First-principles data

PET-OMat-S (machine-learned potential) predicts that Al$_7$Ti [Fm$\bar{3}$m] has a lowest zone-centre optic mode frequency (negative when imaginary) of 137.9 cm⁻¹.